First-principles data

[r2SCAN-D4//ωB97X-D3(BJ)] the gas-phase dissociative electron attachment e⁻ + SnF3 → SnF2⁻ + F (remark: not checked against measurements): thermochemical threshold energy at 0 K = 1.63 eV
[ωB97M-V//ωB97X-D3(BJ)] gas-phase dissociative electron attachment e⁻ + InCl3(NHMe2) → InCl3⁻ + HNMe2 (remark: not checked against measurements): thermochemical threshold energy at 0 K = -0.91 eV
[B3LYP-D4/C-PCM with 12 explicit outer waters] aqueous [Ta(C₄H₅NO₄)(OH)₃] complex, octahedral, singlet, ligand bound by 1 amine N and 2 carboxyl O; ligand, in any protonation state: L-aspartate: mean bond length from Ta to the ligand's carboxyl O = 2.087 Å, mean bond length from Ta to the ligand's amine N = 2.287 Å, mean bond length from Ta to hydroxide = 1.911 Å, number of hydrogen bonds donated to the outer waters = 5, number of hydrogen bonds accepted from the outer waters = 5
[rev-vdW-DF2] CO₂* → CO* + O* on Mo(110) precovered with 10.7 × 10¹⁴ CO cm⁻², A = 1.12 nm² (remark: this method missed its lab check on clean surfaces' barriers; the saddle is mainly another motion than the bond's breaking; it binds differently on the clean surface): energy of the transition state less that on the clean surface, both relative to the gas = 1.48 eV
[r2SCAN-D4/SMD//B3LYP-D4] the aqueous oxidation of the Si-Ge bond of SiHF2-GeH3 (a cluster model of SiGe) by H2O2, 3 further explicit waters, etchant at 1 mol/L, multistep oxidation (remark: this method missed its lab check; ωB97M-V's barriers for Ge and SiGe are far above those from measured etch rates): Gibbs energy barrier at 25 °C (largest rise from the reactants or any minimum reached first) = 24.9 kJ/mol, log10 of the Eyring rate per bond in s⁻¹ (25 °C, 1 mol/L of etchant) = 8.4
[r2SCAN + Landauer transport] Σ5 (110)/(7-10)[001] asymmetric tilt grain boundary in fcc Cu (remark: this method missed its lab check): specific resistance = 0.210 fΩ m², mean electron reflection probability (incident from the (110) grain) = 21.2 %, mean electron reflection probability (incident from the (7-10) grain) = 17.6 %, Landauer conductance per area = 0.9241 ×10¹⁵ S/m²
[ωB97M-V//ωB97X-D3(BJ)] gas-phase dissociation InCl3(NMe3)⁻ → InCl2(NMe3) + Cl⁻ (remark: not checked against measurements): dissociation energy at 0 K = 1.84 eV
[DFT (r2SCAN)] C [Fd-3m], Mn on C's site, in its lowest form at each charge: transition level above valence band (+1/0) = 1.02 eV, pressure coefficient of the transition level's height above the valence band (+1/0) = -1 meV/GPa, pressure coefficient of the transition level's depth below the conduction band (+1/0) = 6 meV/GPa
[r2SCAN + spin-orbit coupling] intermetallic Ag₂ScAl [Fm3̄m, no. 225] (remark: not checked against measurements): product ρλ of resistivity and mean free path (constant mean free path) = 14.2 ×10⁻¹⁶ Ω m²
[rev-vdW-DF2] CH3NCH2 adsorbed on Al-terminated Al3Ta(110) (remark: this method missed its lab check): adsorption energy (negative if bound) = -1.58 eV, formation energy (against CH4(g), NH3(g) and H2(g)) = 1.53 eV
[LAK] interstitial F in a stack of orthorhombic Hf0.5Zr0.5O2 between TiN(111) electrodes with 5.6 more O per nm², d = 2.4 Å from the electrode's outermost plane, interface 1, 6.3×10¹³ cm^-2 (remark: one site in one model): number of Bader electrons that the electrode gains from the defect = -0.37, Bader charge of the F atom = -0.81 e
[rev-vdW-DF2] CH3I adsorbed on Al-terminated γ-TiAl(110) (remark: this method missed its lab check on binding energies): harmonic free energy of adsorption at 10 Pa (200 °C) = 0.67 eV, harmonic free energy of adsorption at 10 Pa (300 °C) = 0.88 eV, harmonic free energy of adsorption at 10 Pa (400 °C) = 1.09 eV
[ωB97M-V/SMD//B3LYP-D4] aqueous-phase reaction between H₂O₂ and SiH(SiH₃)₂(OSiH₃) forming H₂O and SiH(SiH₃)(OSiH₃)₂, un-ionized molecules at 1 M in pure water, without explicit solvation (remark: checked against only a few measurements): Gibbs energy of reaction at 25 °C = -528.1 kJ/mol, electronic energy of reaction = -543.8 kJ/mol
[ωB97M-V/C-PCM//B3LYP-D4 with no outer waters and a literature proton hydration energy] dissociation of [VO₂(C₂H₄O₂)(H₂O)₃]⁺ into [VO(C₂H₃O₂)(OH)₂(H₂O)], H₂O and H⁺ in water, ligand, in any protonation state: acetate (remark: the same calculation in ωB97M-V/SMD missed its lab check): pKa at 25 °C = -10.8
[DFT (r2SCAN)] amorphous In-Ga-Zn-O (In:Ga:Zn = 2:1:1), O atom (bonded to 1 In, 1 Ga and 1 Zn; to 1 In, 2 Ga and 1 Zn without the defect; 2.56 Å from the defect) at an O vacancy (charge 0; the missing O was bonded to 1 In, 1 Ga and 1 Zn; nearest metals Zn at 1.5 Å, Ga at 1.7 Å, In at 2.1 Å, Ga at 2.9 Å and Zn at 3.5 Å) (remark: such values missed their lab check; a learned potential made the glass): quadrupole coupling C_Q of ¹⁷O = -3.83 MHz, field-gradient asymmetry η = 0.58
[r2SCAN-D4//ωB97X-D3(BJ)] the gas-phase dissociative ionization e⁻ + Nb(NtBu)(NEt2)3 → Nb(NtBu)(NEt2)2 + NEt2⁺ (rearranged) + 2 e⁻ (remark: not checked against measurements): thermochemical threshold energy at 0 K = 8.59 eV
[DFT (r2SCAN)] Si (elemental silicon), Na at an interstitial site, in the q = +1 charge state (remark: such values missed their lab check; one k-point can split like atoms by about 0.3 eV; the frozen core may make Si's shifts 10 to 20% too large): initial-state Si 2p binding-energy shift from the perfect crystal (mean over 4 atoms 2.5 Å from the defect's centre) = 0.56 eV, initial-state Si 2p binding-energy shift from the perfect crystal (mean over 6 atoms 2.8 Å from the defect's centre) = 0.44 eV, initial-state Si 2p binding-energy shift from the perfect crystal (mean over 5 atoms 4.5 Å from the defect's centre) = 0.25 eV
[r2SCAN + T-matrix and Boltzmann transport] zinc-blende GeSi, Ga incorporated on the Si sublattice, ordered model, q = -1, n_def = 1×10²⁰ cm⁻³, without phonon-carrier scattering (remark: this method missed its lab check on dopants that give free carriers; the real, disordered material conducts heat much less well): lattice thermal conductivity at 300 K (free paths limited by boundaries to 20 nm) = 8.75 W/(m K), lattice thermal conductivity at 300 K (free paths limited by boundaries to 100 nm) = 19.8 W/(m K), lattice thermal conductivity at 300 K (free paths limited by boundaries to 1000 nm) = 40.4 W/(m K)
[LAK on r2SCAN geometries] a-In-Zn-O (cation ratio In:Zn = 2:1), O atom (bonded to 2 In and 1 Zn; 1.73 Å from the defect) at interstitial H (charge +1; as a hydroxyl; nearest metals Zn at 2.4 Å, In at 2.7 Å, In at 2.7 Å, Zn at 2.8 Å and In at 2.9 Å) (remark: such values missed their lab check; a learned potential made the glass; includes a lasting rearrangement of the glass): quadrupole coupling C_Q of ¹⁷O = 1.90 MHz
[ωB97M-V/SMD//B3LYP-D4 with 12 explicit outer waters] [Cu(H₂O)₆]²⁺ + C₇H₅N₂⁻ = [Cu(C₇H₆N₂)(OH)(H₂O)₃]⁺ + 2 H₂O (aqueous), ligand, in any protonation state: benzimidazole (remark: this method missed its lab check; the method's mean absolute error on like measurements is 1.8 log units): log10 of the binding constant at 25 °C = 12.1, standard Gibbs energy of reaction at 25 °C = -68.9 kJ/mol
[r2SCAN-D4/SMD//B3LYP-D4 with 12 explicit outer waters] the aqueous equilibrium [Ru(H2O)6]³⁺ + C4H4O4²⁻ ⇌ [Ru(C4H5O4)(OH)(H2O)4]⁺ + H2O, ligand, in any protonation state: succinate (remark: the same calculation in ωB97M-V/SMD missed its lab check; the method's mean absolute error on like measurements is 1.9 log units): log10 of the binding constant at 25 °C = 8.1
[CCSD(T)//ωB97X-D3(BJ)] removal of one bromine atom from an isolated GeHBr₃ molecule to leave GeHBr₂ (remark: not checked against measurements): bond dissociation energy at 0 K = 3.29 eV
[PBE0-D3(BJ)//ωB97X-D3(BJ)] gas-phase dissociative electron attachment e⁻ + SiF2(NMe2) → SiF(NMe2) + F⁻ (remark: not checked against measurements): thermochemical threshold energy at 0 K = 1.26 eV
[r2SCAN+rVV10] amorphous Si₃N₄ with 4.3 NH₂ and 4.3 NH per 100 Å² of surface, full inhibitor layer of 1,2-ethanedithiol (bound by ethanedithiol + NH2* → C2H5S2* + NH3), in-plane cell area 1.16 nm², areal density of 3.4 molecules/nm² (remark: one patch of a glass that a learned potential made; the slab has a lower form; this layer may not form): highest occupied level of the slab (relative to vacuum) = -5.86 eV, lowest unoccupied level of the slab (relative to vacuum) = -2.02 eV